r2SCAN meta-GGA run on β-carborundum, Si-site B, net spin moment: 1 μB for charge 0, 0 μB for charge -1 finished: mass-weighted displacement ΔQ between the charge states (0/-1) = 1.65 amu^½ Å, largest displacement of an atom between the charge states (0/-1) = 0.33 Å
HISS run on monoclinic zirconium oxide [P2_1/c], Zr-site Ti, net spin moment: 0 μB for charge 0, 1 μB for charge -1 finished: mass-weighted displacement ΔQ between the charge states (0/-1) = 1.57 amu^½ Å, largest displacement of an atom between the charge states (0/-1) = 0.15 Å
r2SCAN meta-GGA run on zircon (ZrSiO4), vacant O site, net spin moment: 0 μB for charge +2, 1 μB for charge +1 (remark: one charge is never the lowest (negative U)) finished: mass-weighted displacement ΔQ between the charge states (+2/+1) = 6.47 amu^½ Å, largest displacement of an atom between the charge states (+2/+1) = 0.85 Å
HISS run on α-quartz SiO2 [P3221], As on Si's site next to C on O's site, net spin 1 μB at charge 0 and 0 μB at charge -1 (remark: it has rearranged away from the named sites) finished: mass-weighted displacement ΔQ between the charge states (0/-1) = 2.50 amu^½ Å, largest displacement of an atom between the charge states (0/-1) = 0.17 Å
HISS run on cubic scandium(III) oxide, Sc-site Al, Sc site surrounded by 6 O atoms averaging 2.12 Å away, m_tot(q = +1) = 1 μB, m_tot(q = 0) = 0 μB, q = 0 not in its ground-state configuration finished: mass-weighted displacement ΔQ between the charge states (+1/0) = 2.84 amu^½ Å, largest displacement of an atom between the charge states (+1/0) = 0.41 Å
HSE06 hybrid DFT run on CuAu-I ordered InGaAs2, Ga-site Re, net spin moment: 1 μB for charge +1, 0 μB for charge 0 finished: mass-weighted displacement ΔQ between the charge states (+1/0) = 1.17 amu^½ Å, largest displacement of an atom between the charge states (+1/0) = 0.03 Å
HSE06 hybrid DFT run on zinc-blende SiGe [F-43m], vacancy of Ge next to interstitial H, an ordered alloy, net spin 1 μB at charge 0 and 0 μB at charge -1 (remark: the same atoms are lower as another defect; the spin is unsure) finished: mass-weighted displacement ΔQ between the charge states (0/-1) = 5.54 amu^½ Å, largest displacement of an atom between the charge states (0/-1) = 0.50 Å
r2SCAN meta-GGA run on hexagonal gallium(III) nitride, As–vacancy defect pair (As_{N}–Va_{N}), total spin moment of 0 μB in the +1 charge state and 1 μB in the 0 charge state, with a metastable structure in the +1 charge state finished: mass-weighted displacement ΔQ between the charge states (+1/0) = 3.06 amu^½ Å, largest displacement of an atom between the charge states (+1/0) = 0.20 Å
HSE06 hybrid DFT run on wurtzite aluminium nitride, Al-site Mo, net spin moment: 1 μB for charge +2, 2 μB for charge +1 finished: mass-weighted displacement ΔQ between the charge states (+2/+1) = 1.13 amu^½ Å, largest displacement of an atom between the charge states (+2/+1) = 0.09 Å
HSE06 hybrid DFT run on interstitial H near the interface of SiO2 on GaN(1-100), 1.9 Å into the amorphous SiO2 from interface 2, bonded to 1 O at charge +1, bonded to 1 Si at charge -1 (remark: one site in one model; its depth differs with its charge; this method missed its lab check; includes rebonding) finished: mass-weighted displacement ΔQ between the charge states (+1/-1) = 9.5 amu^½ Å
DD-r2SCAN run on wurtzite zinc(II) oxide, In–vacancy defect pair (In_{Zn}–Va_{Zn}), net spin moment: 2 μB for charge +1, 1 μB for charge 0 finished: mass-weighted displacement ΔQ between the charge states (+1/0) = 2.67 amu^½ Å, largest displacement of an atom between the charge states (+1/0) = 0.17 Å
r2SCAN meta-GGA run on monoclinic hafnium dioxide, C–La defect pair (C_{O}–La_{Hf}), O site surrounded by 3 Hf atoms averaging 2.08 Å away, m_tot(q = +1) = 2 μB, m_tot(q = 0) = 1 μB, q = 0 not in its ground-state configuration (remark: it has rearranged away from the named sites; one charge is never the lowest (negative U)) finished: mass-weighted displacement ΔQ between the charge states (+1/0) = 3.33 amu^½ Å, largest displacement of an atom between the charge states (+1/0) = 0.17 Å
HSE06 hybrid DFT run on In on Si's site near the interface of amorphous SiO2 on amorphous InGaZnO4 (model 2), 3.0 Å into the amorphous SiO2 from interface 1, at a site bonded to 4 O (remark: one site in one model; a metastable level; involves a charge at which the stack's own anions bond to each other; this method missed its lab check; includes rebonding) finished: mass-weighted displacement ΔQ between the charge states (+1/0) = 8.1 amu^½ Å
HISS run on bixbyite indium sesquioxide [Ia-3], N–vacancy defect pair (N_{O}–Va_{In}), In site surrounded by 6 O atoms averaging 2.19 Å away, m_tot(q = +1) = 1 μB, m_tot(q = 0) = 2 μB, q = +1 not in its ground-state configuration (remark: one charge is never the lowest (negative U)) finished: mass-weighted displacement ΔQ between the charge states (+1/0) = 4.34 amu^½ Å, largest displacement of an atom between the charge states (+1/0) = 0.58 Å
HISS run on cubic yttrium(III) oxide [Ia-3], O self-interstitial, net spin moment: 1 μB for charge -1, 0 μB for charge -2 (remark: one charge is never the lowest (negative U)) finished: mass-weighted displacement ΔQ between the charge states (-1/-2) = 3.22 amu^½ Å, largest displacement of an atom between the charge states (-1/-2) = 0.16 Å
HSE06 hybrid DFT run on tetragonal rutile stannic oxide, Sn-site Bi, net spin moment: 1 μB for charge 0, 0 μB for charge -1 finished: mass-weighted displacement ΔQ between the charge states (0/-1) = 1.29 amu^½ Å, largest displacement of an atom between the charge states (0/-1) = 0.09 Å